{"compound": "Na4Cl3Br", "space_group": "I4/mmm", "method": "PBEsol+D3(BJ)", "computed minimum direct band gap [eV]": 4.521}
{"compound": "Ge2Si3", "space_group": "Cm", "system": "at 3 GPa", "method": "GLLB-SC", "directional harmonic mean hole mass ⟨1/m_h*⟩⁻¹ [m₀]": 0.185}
{"compound": "W3GaN", "space_group": "Pm-3m", "method": "DFT (PBE)", "DOS within ~0.2 eV of E_F [states/eV per atom]": 0.504}
{"compound": "Sr2Ca2As2O", "space_group": "Cmm2", "system": "+2% biaxial strain in the (100) plane", "method": "PBE0@PBE", "computed band gap [eV]": 2.74}
{"compound": "NaLaPb2O6", "space_group": "Amm2", "method": "vdW-DF-cx", "E_f [eV atom⁻¹]": -1.73}
{"compound": "MgGa5P4", "space_group": "R3m", "method": "DFT-LDA", "DOS within ~0.2 eV of E_F [states/eV per atom]": 0.278}
{"compound": "CrO3", "space_group": "Ama2", "system": "+1.5% uniaxial strain along [001], other dimensions held", "method": "DFT-LDA", "strain-induced change in total energy [meV atom⁻¹]": 0.259, "applied uniaxial stress (σ > 0 for tension) [GPa]": 0.402}
{"compound": "SbVP2Br2", "space_group": "P-6m2", "method": "PBE+D3(BJ)", "a [Å]": 3.591, "c [Å]": 12.38, "density [g/cm^3]": 4.738, "mean nearest-neighbour distance [Å]": 2.641}
{"compound": "WSiC2", "space_group": "P3m1", "system": "-1% biaxial strain in the (0001) plane", "method": "DFT (PBEsol)", "DOS within ~0.2 eV of E_F [states/eV per atom]": 0.405}
{"compound": "Pd3Co3GeSi2", "space_group": "P-6", "system": "spins ferromagnetic", "method": "PW91", "magnetization M [Bohr magnetons per atom]": 0.23}
{"compound": "3C-silicon carbide", "space_group": "F-43m", "system": "-1.5% biaxial strain in the (110) plane", "method": "PBE+D4", "strain-induced change in total energy [meV atom⁻¹]": 8.327, "average in-plane stress (tensile positive) [GPa]": -8.892}
{"compound": "ordered GeS0.5Se0.5", "system": "two-dimensional (2D) nanosheet, -2.4% biaxial strain in its plane", "method": "revTPSS", "electron affinity [eV]": 3.41}